Computed values

When F(C)-P(Si) in 4H-SiC (4H polytype, charge +1, spin 1/2, on the hexagonal site of Si and the quasi-cubic site of C, about C1 symmetry, nucleus: P with 3 C at 1.84 to 1.87 Å, part of the defect, 3.23 Å from the atom with the most spin) is calculated with HSE06 (remark: the isotropic part lacks core polarization), the isotropic ³¹P hyperfine coupling constant is 583 MHz and the axial hyperfine parameter b of phosphorus-31 (with A∥ = a + 2b) is 31.4 MHz.